Computed values

When rhombohedral NiTe (R3̄m) (r2SCAN structure) is calculated with HSE06 (remark: without dispersion, so weakly bound layers or chains may lie too far apart), the a-axis ρ₀λ figure of merit in the constant-mean-free-path approximation is 10.2 ×10⁻¹⁶ Ω m², the (ρ₀λ)_c, constant mean free path is 15.8 ×10⁻¹⁶ Ω m² and the ρ×λ figure of merit (constant mean free path, from the isotropic average of the conductivity tensor) is 11.5 ×10⁻¹⁶ Ω m².